Relaxed structures from a DFT study of N on As's site next to Sn on Ga's site in GaAs (F-43m)

They can include metastable forms and reference structures, such as a clean host or a free molecule. Learned potentials proposed many of the starting structures, and made any amorphous part.

A periodic cell (As127Ga127NSn, charge +1), relaxed in r2SCAN:
256
Lattice="-11.3358 11.3358 11.3358 11.3358 -11.3358 11.3358 11.3358 11.3358 -11.3358" pbc="T T T"
As 9.915 9.916 -7.083
Ga 8.499 8.499 -5.661
Ga 14.166 8.499 -5.664
Ga 11.328 11.328 -5.657
Ga 8.498 14.166 -5.664
As 15.589 7.079 -4.251
As 7.079 15.589 -4.251
As 9.918 7.081 -4.248
As 7.081 9.919 -4.248
As 12.752 9.916 -4.247
As 9.916 12.753 -4.247
Ga 14.185 5.648 -2.834
Ga 8.499 5.665 -2.832
Ga 5.665 8.499 -2.832
Ga 11.337 8.494 -2.83
Ga 8.494 11.338 -2.83
Ga 5.648 14.185 -2.834
As 12.751 1.416 -1.416
As 4.234 4.235 -1.423
As 9.918 4.25 -1.417
As 15.615 4.219 -1.42
As 7.077 7.078 -1.416
As 12.762 7.073 -1.419
As 4.249 9.919 -1.417
As 9.918 9.919 -1.417
As 1.415 12.751 -1.416
As 7.072 12.763 -1.419
As 4.219 15.615 -1.42
Ga 11.334 0.004 0.004
Ga 17.005 0.004 0.005
Ga 2.827 2.828 0.026
Ga 8.504 2.834 0.002
Ga 14.169 2.834 -0.001
Ga 19.791 2.857 -0.027
Ga 5.659 5.66 0.004
Ga 11.336 5.667 0
Ga 16.993 5.673 -0.004
Ga 2.833 8.505 0.002
Ga 8.498 8.499 0
Ga 14.166 8.502 -0.001
Ga 0.004 11.334 0.005
Ga 5.667 11.337 0
Ga 2.833 14.169 -0.001
Ga 8.501 14.166 -0.001
Ga 0.004 17.006 0.005
Ga 5.672 16.993 -0.004
Ga 2.857 19.792 -0.027
As 12.751 -1.416 1.416
As 4.257 1.411 1.411
As 9.921 1.427 1.427
As 15.584 1.416 1.416
As 21.171 1.43 1.43
As 7.085 4.25 1.418
As 1.41 4.258 1.411
As 12.752 4.253 1.42
As 18.405 4.259 1.42
As 4.249 7.086 1.418
As 9.918 7.085 1.416
As 15.578 7.087 1.42
As 1.426 9.921 1.427
As 7.084 9.919 1.416
As -1.417 12.751 1.416
As 4.252 12.753 1.42
As 1.415 15.584 1.416
As 7.086 15.578 1.42
As 4.259 18.406 1.42
As 1.429 21.171 1.43
Ga 2.827 0.026 2.828
Ga 8.504 0.002 2.834
Ga 14.169 -0.001 2.834
Ga 0.025 2.828 2.828
Ga 5.672 2.838 2.838
Ga 16.992 2.834 2.835
Ga 2.837 5.672 2.838
Ga 8.504 5.669 2.837
Ga 14.163 5.671 2.84
Ga 0.001 8.505 2.834
Ga 5.669 8.504 2.837
Ga 11.329 8.507 2.833
Ga 8.507 11.33 2.833
Ga -0.002 14.169 2.834
Ga 5.671 14.163 2.84
Ga 2.834 16.992 2.834
Ga 19.791 -0.027 2.857
Ga 11.335 2.851 2.851
Ga 2.85 11.336 2.851
Ga -0.028 19.792 2.857
As 4.235 -1.423 4.235
As 9.918 -1.417 4.25
As 15.615 -1.42 4.219
As -1.424 4.235 4.235
As 7.082 7.083 4.249
As -1.421 15.615 4.219
As 1.41 1.411 4.258
As 7.085 1.417 4.25
As 12.752 1.419 4.253
As 18.405 1.42 4.26
As 4.249 4.25 4.25
As 9.92 4.279 4.279
As 15.58 4.254 4.254
As 1.417 7.086 4.25
As 12.742 7.092 4.258
As -1.418 9.919 4.25
As 4.278 9.921 4.279
As 9.918 9.918 4.258
As 7.092 12.742 4.258
As 1.419 12.753 4.253
As 4.253 15.581 4.254
As 1.419 18.406 4.26
Ga 14.185 -2.834 5.649
Ga -2.835 14.185 5.649
Ga 8.499 -2.832 5.665
Ga 5.659 0.003 5.66
Ga 11.336 0 5.667
Ga 16.993 -0.004 5.673
Ga 2.837 2.838 5.672
Ga 8.504 2.836 5.67
Ga 14.163 2.839 5.671
Ga 0.003 5.66 5.66
Ga 5.668 5.668 5.668
Ga 11.335 5.711 5.711
Ga 16.995 5.67 5.67
Ga -2.833 8.5 5.665
Ga 2.836 8.504 5.67
Ga 8.494 8.495 5.668
Ga 14.121 8.499 5.712
Ga -0.001 11.337 5.667
Ga 5.71 11.336 5.711
Ga 8.498 14.122 5.712
Ga 2.839 14.164 5.671
Ga -0.004 16.993 5.673
Ga 5.669 16.996 5.67
As 15.589 -4.252 7.08
As 9.918 -4.249 7.081
As 7.077 -1.416 7.078
As 12.762 -1.419 7.073
As 4.249 1.417 7.086
As 9.918 1.416 7.085
As 15.578 1.42 7.087
As 1.417 4.25 7.086
As 7.082 4.249 7.083
As 12.742 4.258 7.093
As -1.417 7.078 7.078
As 4.248 7.083 7.083
As 9.903 7.146 7.146
As 15.576 7.092 7.092
As -4.249 9.919 7.082
As 1.415 9.919 7.085
As 7.145 9.904 7.146
As 4.257 12.742 7.093
As -1.42 12.763 7.073
As -4.252 15.589 7.08
As 1.42 15.578 7.087
As 7.091 15.577 7.092
As 12.668 9.915 7.154
As 9.914 12.669 7.154
Ga 8.499 -5.661 8.5
Ga 14.166 -5.664 8.499
Ga 5.664 -2.832 8.5
Ga 11.337 -2.83 8.495
Ga 2.833 0.002 8.505
Ga 8.498 0 8.499
Ga 14.166 -0.002 8.502
Ga 0.001 2.834 8.505
Ga 5.669 2.836 8.505
Ga 11.329 2.833 8.508
Ga -2.833 5.665 8.5
Ga 2.836 5.669 8.505
Ga 8.494 5.667 8.495
Ga 14.121 5.712 8.499
Ga -5.662 8.499 8.5
Ga -0.001 8.499 8.499
Ga 5.667 8.495 8.495
Ga -2.831 11.338 8.495
Ga 2.832 11.33 8.508
Ga 5.711 14.122 8.499
Ga -5.665 14.166 8.499
Ga -0.002 14.166 8.502
Ga 11.111 8.682 8.682
Ga 8.681 11.112 8.682
As 9.915 -7.083 9.916
As 7.081 -4.249 9.919
As 12.752 -4.247 9.917
As 4.249 -1.417 9.919
As 9.918 -1.417 9.919
As 1.426 1.427 9.921
As 7.084 1.416 9.919
As -1.418 4.25 9.919
As 4.278 4.279 9.921
As 9.918 4.258 9.918
As -4.249 7.081 9.919
As 1.415 7.085 9.919
As 7.145 7.146 9.904
As 12.668 7.154 9.915
As -7.084 9.916 9.916
As -1.417 9.919 9.919
As 4.257 9.918 9.918
N 9.874 9.874 9.875
As 7.153 12.669 9.915
As -4.248 12.753 9.917
Ga 8.681 8.682 11.112
Sn 11.15 11.151 11.151
Ga 11.328 -5.657 11.329
Ga 8.494 -2.83 11.338
Ga 0.004 0.004 11.334
Ga 5.667 0 11.337
Ga 8.507 2.833 11.33
Ga 2.85 2.851 11.336
Ga -0.001 5.667 11.337
Ga 5.71 5.711 11.336
Ga -2.83 8.494 11.338
Ga 2.832 8.507 11.33
Ga -5.658 11.328 11.329
As 7.092 4.258 12.742
As 4.257 7.092 12.742
As 9.914 7.154 12.669
As 7.153 9.915 12.669
As 9.916 -4.247 12.753
As 1.415 -1.416 12.752
As 7.072 -1.419 12.763
As -1.417 1.416 12.752
As 4.252 1.419 12.753
As 1.419 4.253 12.753
As -1.42 7.073 12.763
As -4.247 9.916 12.753
Ga 8.498 5.712 14.122
Ga 5.711 8.498 14.122
Ga 8.498 -5.664 14.167
Ga 5.648 -2.834 14.186
Ga 2.833 -0.001 14.17
Ga 8.501 -0.002 14.167
Ga -0.002 2.833 14.17
Ga 5.67 2.839 14.164
Ga -2.835 5.648 14.186
Ga 2.839 5.671 14.164
Ga -5.665 8.499 14.166
Ga -0.002 8.502 14.167
As 7.079 -4.251 15.589
As 4.218 -1.42 15.616
As 1.415 1.416 15.585
As 7.086 1.42 15.579
As -1.421 4.219 15.616
As 4.253 4.254 15.581
As -4.252 7.079 15.589
As 1.419 7.087 15.579
As 7.091 7.092 15.577
Ga 0.004 0.004 17.006
Ga 5.672 -0.004 16.994
Ga 2.834 2.834 16.993
Ga -0.004 5.673 16.993
Ga 5.669 5.669 16.996
As 4.259 1.42 18.406
As 1.419 4.259 18.406
Ga 2.857 -0.027 19.792
Ga -0.028 2.857 19.792
As 1.429 1.43 21.172

A periodic cell (As127Ga127NSn, net moment 1 μB), relaxed in r2SCAN:
256
Lattice="-11.3358 11.3358 11.3358 11.3358 -11.3358 11.3358 11.3358 11.3358 -11.3358" pbc="T T T"
As 12.792 9.877 -9.876
As 9.876 12.793 -9.876
Ga 11.316 8.488 -8.488
Ga 8.488 11.316 -8.488
As 7.088 7.089 -7.088
As 12.757 7.08 -7.08
As 9.918 9.919 -7.075
As 7.08 12.758 -7.08
Ga 5.672 5.673 -5.673
Ga 11.338 5.663 -5.663
Ga 8.5 8.5 -5.661
Ga 5.663 11.339 -5.663
As 7.099 4.261 -4.261
As 4.26 7.1 -4.261
As 12.755 4.247 -4.247
As 9.922 7.086 -4.249
As 7.085 9.923 -4.249
As 4.247 12.755 -4.247
Ga 5.68 2.852 -2.852
Ga 2.852 5.68 -2.852
Ga 11.337 2.831 -2.83
Ga 17.007 2.83 -2.83
Ga 8.506 5.671 -2.831
Ga 14.172 5.668 -2.833
Ga 5.67 8.507 -2.831
Ga 11.338 8.504 -2.833
Ga 2.83 11.337 -2.83
Ga 8.503 11.338 -2.833
Ga 5.668 14.172 -2.833
Ga 2.83 17.007 -2.83
N 1.602 1.603 -1.602
As 7.075 1.42 -1.419
As 12.755 1.414 -1.414
As 18.43 1.417 -1.417
As 4.23 4.23 -1.444
As 9.92 4.25 -1.415
As 15.589 4.252 -1.416
As 1.419 7.076 -1.419
As 7.072 7.072 -1.416
As 12.754 7.086 -1.416
As 4.249 9.921 -1.415
As 9.914 9.914 -1.417
As 1.413 12.755 -1.414
As 7.085 12.755 -1.416
As 4.252 15.59 -1.416
As 1.416 18.43 -1.417
Ga 2.687 2.688 -0.288
Sn 0.221 0.221 -0.221
Ga 5.654 -0.002 0.002
Ga 11.336 -0.003 0.003
Ga 17.002 0.006 -0.006
Ga 8.498 2.829 -0.006
Ga 14.169 2.842 0.004
Ga 5.644 5.645 -0.005
Ga -0.002 5.654 0.002
Ga 11.336 5.669 0.002
Ga 2.828 8.499 -0.006
Ga 8.494 8.494 0
Ga -0.004 11.336 0.003
Ga 5.669 11.337 0.002
Ga 11.332 11.333 0
Ga 2.841 14.169 0.004
Ga 0.006 17.002 -0.006
As 4.165 1.427 1.319
As 1.426 4.166 1.319
As 7.082 -1.413 1.414
As 12.752 -1.421 1.422
As 18.41 -1.417 1.417
As 9.918 1.416 1.416
As 15.586 1.421 1.417
As 7.074 4.243 1.408
As 12.755 4.264 1.428
As -1.414 7.082 1.414
As 4.242 7.075 1.408
As 9.917 7.084 1.419
As 1.416 9.918 1.416
As 7.083 9.917 1.419
As -1.422 12.753 1.422
As 4.263 12.756 1.428
As 1.42 15.587 1.417
As -1.417 18.411 1.417
Ga 5.675 -2.834 2.834
Ga 11.335 -2.842 2.842
Ga 16.997 -2.836 2.836
Ga 2.857 0.006 2.834
Ga 8.497 0 2.833
Ga 14.169 0.002 2.833
Ga 5.61 2.826 2.775
Ga 11.335 2.835 2.83
Ga 17.003 2.84 2.833
Ga 0.006 2.857 2.834
Ga 2.826 5.611 2.775
Ga -2.835 5.675 2.834
Ga 8.494 5.662 2.828
Ga 0 8.498 2.833
Ga 5.662 8.494 2.828
Ga 11.336 8.504 2.838
Ga -2.842 11.336 2.842
Ga 2.834 11.336 2.83
Ga 8.503 11.336 2.838
Ga 0.002 14.169 2.833
Ga -2.836 16.997 2.836
Ga 2.839 17.004 2.833
Ga 14.168 5.691 2.854
Ga 5.691 14.168 2.854
As 1.416 1.417 4.242
As 7.051 1.421 4.216
As 4.241 4.241 4.236
As 9.916 4.25 4.244
As 1.42 7.052 4.216
As 7.082 7.082 4.245
As 4.249 9.916 4.244
As 7.09 -4.254 4.254
As 12.751 -4.264 4.264
As 4.261 -1.416 4.254
As 9.916 -1.419 4.252
As 15.585 -1.413 4.25
As 12.752 1.419 4.25
As -1.416 4.262 4.254
As 15.586 4.259 4.255
As -4.254 7.091 4.254
As 12.756 7.12 4.284
As -1.419 9.917 4.252
As 9.922 9.922 4.254
As -4.264 12.752 4.264
As 1.418 12.752 4.25
As 7.12 12.757 4.284
As -1.414 15.585 4.25
As 4.258 15.586 4.255
Ga 8.482 2.832 5.645
Ga 2.832 8.483 5.645
Ga 5.68 -5.673 5.674
Ga 11.34 -5.691 5.691
Ga 2.839 -2.833 5.668
Ga 8.508 -2.842 5.674
Ga 14.167 -2.829 5.665
Ga 0.006 0.006 5.67
Ga 5.675 0 5.669
Ga 11.333 0.001 5.667
Ga -2.834 2.84 5.668
Ga 2.83 2.83 5.664
Ga 14.169 2.837 5.668
Ga -5.674 5.681 5.674
Ga -0.001 5.676 5.669
Ga 5.662 5.663 5.655
Ga 11.335 5.667 5.661
Ga -2.842 8.508 5.674
Ga 8.501 8.502 5.661
Ga -5.692 11.341 5.691
Ga 0 11.334 5.667
Ga 5.667 11.335 5.661
Ga 11.334 11.334 5.682
Ga -2.83 14.167 5.665
Ga 2.836 14.17 5.668
As 7.1 -7.095 7.095
As 12.779 -7.106 7.106
As 4.258 -4.254 7.086
As 9.928 -4.261 7.093
As 1.42 -1.416 7.085
As 7.092 -1.42 7.086
As 12.75 -1.415 7.086
As -1.417 1.421 7.085
As 4.252 1.416 7.082
As 9.907 1.42 7.072
As -4.255 4.259 7.086
As 1.415 4.252 7.082
As 7.081 4.251 7.077
As 12.751 4.254 7.084
As -7.095 7.1 7.095
As -1.42 7.092 7.086
As 4.25 7.081 7.077
As 9.92 7.082 7.074
As -4.261 9.929 7.093
As 1.42 9.908 7.072
As 7.081 9.92 7.074
As -7.106 12.78 7.106
As -1.416 12.751 7.086
As 4.253 12.752 7.084
Ga 8.561 -5.725 8.51
Ga 5.691 -2.853 8.504
Ga 11.341 -2.837 8.507
Ga 2.841 -0.004 8.503
Ga 8.505 0 8.502
Ga -0.004 2.842 8.503
Ga 5.668 2.834 8.499
Ga 11.332 2.833 8.494
Ga -2.854 5.691 8.504
Ga 2.833 5.668 8.5
Ga 8.502 5.668 8.496
Ga -0.001 8.506 8.502
Ga 5.667 8.503 8.496
Ga 11.341 8.502 8.479
Ga -5.726 8.561 8.51
Ga -2.838 11.342 8.507
Ga 2.833 11.332 8.494
Ga 8.502 11.342 8.479
Ga 11.624 -8.648 8.649
Ga -8.649 11.624 8.649
As 10.017 -7.17 9.91
As 7.12 -4.284 9.915
As 4.263 -1.428 9.916
As 9.92 -1.418 9.92
As 1.413 1.414 9.916
As 7.085 1.417 9.917
As 4.247 4.247 9.916
As -1.429 4.264 9.916
As 9.919 4.251 9.915
As -4.284 7.12 9.915
As 1.416 7.086 9.917
As 7.08 7.08 9.914
As -1.418 9.92 9.92
As 4.251 9.919 9.915
As 9.876 9.877 9.879
As -7.171 10.017 9.91
Ga 8.502 -8.478 11.33
Ga 5.667 -5.66 11.336
Ga 2.834 -2.83 11.336
Ga 8.503 -2.838 11.336
Ga 5.669 -0.002 11.335
Ga -2.831 2.835 11.336
Ga 2.83 2.831 11.335
Ga 8.503 2.833 11.334
Ga -5.661 5.667 11.336
Ga -0.002 5.669 11.335
Ga 5.663 5.663 11.333
Ga -8.479 8.502 11.33
Ga -2.839 8.504 11.336
Ga 2.833 8.504 11.334
Ga 8.487 8.488 11.356
As 7.085 4.249 12.749
As 4.249 7.086 12.749
As 7.081 -7.074 12.752
As 4.249 -4.243 12.756
As 1.416 -1.415 12.754
As 7.083 -1.419 12.755
As -1.416 1.416 12.754
As 4.249 1.415 12.751
As -4.244 4.25 12.756
As 1.414 4.25 12.751
As -7.074 7.082 12.752
As -1.419 7.084 12.755
Ga 5.662 -2.827 14.178
Ga 2.828 0.006 14.173
Ga 0.005 2.829 14.173
Ga 5.67 2.831 14.165
Ga -2.828 5.662 14.178
Ga 2.831 5.671 14.165
As 4.242 -1.407 15.597
As 1.419 1.42 15.596
As -1.408 4.243 15.597
As 4.26 4.261 15.572
Ga 2.852 2.852 16.991
Ga 2.826 -2.775 17.061
Ga -2.775 2.826 17.061
As 1.426 -1.318 18.506
As -1.319 1.427 18.506

A periodic cell (As127Ga127NSn, charge -1), relaxed in r2SCAN:
256
Lattice="-11.3358 11.3358 11.3358 11.3358 -11.3358 11.3358 11.3358 11.3358 -11.3358" pbc="T T T"
As 12.735 9.841 -9.841
As 9.841 12.736 -9.841
Ga 11.317 8.456 -8.456
Ga 8.456 11.318 -8.456
As 7.09 7.091 -7.09
As 12.758 7.054 -7.054
As 9.91 9.91 -7.067
As 7.054 12.758 -7.054
Ga 5.677 5.678 -5.677
Ga 8.5 8.5 -5.656
Ga 11.343 5.647 -5.647
Ga 5.647 11.344 -5.647
As 7.114 4.269 -4.269
As 4.269 7.114 -4.269
As 12.759 4.235 -4.235
As 9.928 7.085 -4.246
As 7.085 9.928 -4.246
As 4.235 12.759 -4.235
Ga 5.689 2.866 -2.866
Ga 2.866 5.689 -2.866
Ga 11.337 2.825 -2.824
Ga 17.018 2.823 -2.823
Ga 8.514 5.676 -2.831
Ga 14.177 5.666 -2.831
Ga 5.675 8.514 -2.831
Ga 11.343 8.505 -2.834
Ga 2.824 11.337 -2.824
Ga 8.505 11.344 -2.834
Ga 5.665 14.177 -2.831
Ga 2.823 17.018 -2.823
N 1.865 1.866 -1.866
As 4.285 4.285 -1.454
As 7.071 1.423 -1.422
As 12.758 1.412 -1.412
As 18.44 1.412 -1.412
As 9.921 4.249 -1.412
As 15.595 4.25 -1.414
As 1.422 7.071 -1.422
As 7.095 7.096 -1.418
As 12.757 7.085 -1.415
As 4.248 9.921 -1.412
As 9.922 9.923 -1.419
As 1.412 12.759 -1.412
As 7.085 12.757 -1.415
As 4.25 15.595 -1.414
As 1.412 18.441 -1.412
Ga 2.726 2.726 -0.377
Sn 0.218 0.218 -0.218
Ga 5.64 0.001 0
Ga 11.334 0 0
Ga 17.009 0.004 -0.003
Ga 8.492 2.829 -0.006
Ga 14.172 2.843 0.006
Ga 0 5.641 0
Ga 5.675 5.676 -0.012
Ga 11.336 5.67 0.004
Ga 2.828 8.493 -0.006
Ga 8.508 8.508 0.002
Ga 0 11.334 0
Ga 5.669 11.337 0.004
Ga 2.842 14.172 0.006
Ga 0.003 17.01 -0.003
As 4.138 1.429 1.296
As 1.428 4.139 1.296
As 7.077 -1.411 1.411
As 12.754 -1.413 1.413
As 18.403 -1.426 1.426
As 9.916 1.417 1.415
As 15.59 1.423 1.417
As 7.072 4.244 1.408
As 12.757 4.266 1.431
As -1.411 7.078 1.411
As 4.244 7.072 1.408
As 9.918 7.085 1.422
As 1.417 9.916 1.415
As 7.085 9.919 1.422
As -1.413 12.755 1.413
As 4.266 12.757 1.431
As 1.423 15.591 1.417
As -1.426 18.403 1.426
Ga 5.671 -2.834 2.834
Ga 11.334 -2.827 2.828
Ga 16.991 -2.836 2.836
Ga 2.828 -0.016 2.808
Ga 8.492 0 2.831
Ga 14.17 0.008 2.831
Ga -0.017 2.829 2.808
Ga 5.59 2.815 2.756
Ga 11.333 2.836 2.83
Ga 17.006 2.843 2.836
Ga 2.814 5.591 2.756
Ga -2.834 5.672 2.834
Ga 8.492 5.659 2.828
Ga -0.001 8.493 2.831
Ga 5.659 8.492 2.828
Ga 11.335 8.505 2.843
Ga -2.828 11.335 2.828
Ga 2.836 11.334 2.83
Ga 8.505 11.336 2.843
Ga 0.007 14.171 2.831
Ga -2.836 16.992 2.836
Ga 2.843 17.006 2.836
Ga 14.166 5.697 2.859
Ga 5.697 14.167 2.859
As 12.754 -4.24 4.241
As 4.255 -1.412 4.246
As 1.412 1.412 4.231
As 7.044 1.423 4.208
As 4.236 4.237 4.228
As -1.412 4.256 4.246
As 9.917 4.252 4.246
As 1.422 7.044 4.208
As 7.082 7.083 4.246
As 4.251 9.917 4.246
As -4.241 12.754 4.241
As 7.09 -4.253 4.254
As 9.914 -1.417 4.251
As 15.582 -1.408 4.251
As 12.751 1.421 4.251
As 15.585 4.263 4.257
As -4.254 7.091 4.254
As 12.758 7.128 4.292
As -1.418 9.915 4.251
As 9.925 9.925 4.259
As 1.421 12.752 4.251
As 7.128 12.759 4.292
As -1.408 15.583 4.251
As 4.262 15.585 4.257
Ga 8.476 2.831 5.639
Ga 5.658 5.658 5.648
Ga 2.83 8.477 5.639
Ga 5.687 -5.678 5.678
Ga 11.347 -5.66 5.661
Ga 2.843 -2.836 5.666
Ga 8.508 -2.843 5.677
Ga 14.166 -2.822 5.661
Ga 0.003 0.004 5.662
Ga 5.67 -0.003 5.661
Ga 11.332 0.001 5.666
Ga -2.836 2.843 5.666
Ga 2.823 2.823 5.654
Ga 14.166 2.841 5.671
Ga -5.678 5.688 5.678
Ga -0.004 5.671 5.661
Ga 11.332 5.675 5.665
Ga -2.844 8.508 5.677
Ga 8.502 8.502 5.664
Ga -5.661 11.348 5.661
Ga 0.001 11.333 5.666
Ga 5.674 11.332 5.665
Ga -2.822 14.167 5.661
Ga 2.841 14.167 5.671
As 7.107 -7.099 7.1
As 12.79 -7.051 7.051
As 4.262 -4.256 7.087
As 9.927 -4.264 7.092
As 1.423 -1.416 7.081
As 7.09 -1.419 7.084
As 12.747 -1.415 7.087
As -1.417 1.423 7.081
As 4.25 1.415 7.077
As 9.905 1.422 7.07
As 7.079 4.25 7.073
As -4.257 4.263 7.087
As 1.414 4.25 7.077
As 12.75 4.259 7.086
As -7.1 7.108 7.1
As -1.419 7.09 7.084
As 4.249 7.079 7.073
As 9.923 7.09 7.08
As -4.264 9.928 7.092
As 1.421 9.905 7.07
As 7.09 9.924 7.08
As -1.415 12.748 7.087
As -7.051 12.79 7.051
As 4.259 12.751 7.086
Ga 8.579 -5.745 8.521
Ga 5.697 -2.859 8.505
Ga 11.342 -2.843 8.507
Ga 2.842 -0.006 8.499
Ga 8.505 -0.002 8.5
Ga -0.006 2.843 8.5
Ga 5.665 2.831 8.495
Ga 11.33 2.837 8.493
Ga -2.859 5.697 8.505
Ga 2.83 5.666 8.495
Ga 8.499 5.671 8.493
Ga -0.002 8.506 8.5
Ga 5.67 8.5 8.493
Ga 11.319 8.528 8.507
Ga -5.745 8.58 8.521
Ga -2.843 11.342 8.507
Ga 2.836 11.33 8.493
Ga 8.527 11.32 8.507
Ga 11.713 -8.61 8.61
Ga -8.61 11.714 8.61
As 10.04 -7.197 9.907
As 7.128 -4.292 9.913
As 4.266 -1.431 9.915
As 9.92 -1.42 9.919
As 1.412 1.412 9.913
As 7.085 1.416 9.915
As 4.235 4.235 9.913
As -1.431 4.266 9.915
As 9.919 4.255 9.913
As -4.292 7.128 9.913
As 1.415 7.085 9.915
As 7.054 7.054 9.914
As 9.841 9.841 9.936
As -1.42 9.921 9.919
As 4.254 9.919 9.913
As -7.197 10.04 9.907
Ga 5.674 -5.665 11.34
Ga 2.836 -2.83 11.338
Ga 8.505 -2.843 11.336
Ga 0 0 11.338
Ga 5.669 -0.003 11.335
Ga -2.831 2.836 11.338
Ga 2.824 2.824 11.335
Ga 8.505 2.835 11.328
Ga 5.647 5.647 11.328
Ga -5.665 5.675 11.34
Ga -0.004 5.67 11.335
Ga -2.844 8.505 11.336
Ga 2.834 8.505 11.328
Ga 8.527 -8.507 11.352
Ga -8.508 8.528 11.352
Ga 8.456 8.456 11.354
As 7.09 -7.08 12.748
As 7.084 4.247 12.744
As -7.081 7.09 12.748
As 4.246 7.085 12.744
As 4.251 -4.246 12.755
As 1.417 -1.415 12.756
As 7.085 -1.421 12.753
As -1.416 1.417 12.756
As 4.248 1.412 12.751
As 1.412 4.249 12.751
As -4.246 4.252 12.755
As -1.422 7.085 12.753
Ga 5.659 -2.828 14.18
Ga 2.828 0.006 14.179
Ga 0.006 2.829 14.179
Ga 5.675 2.831 14.158
Ga -2.828 5.659 14.18
Ga 2.83 5.676 14.158
As 4.244 -1.408 15.6
As 1.422 1.423 15.601
As -1.408 4.244 15.6
As 4.269 4.269 15.558
Ga 0 0.001 17.031
Ga 2.866 2.866 16.983
Ga 2.814 -2.756 17.081
Ga -2.756 2.815 17.081
As 1.428 -1.296 18.533
As -1.296 1.429 18.533
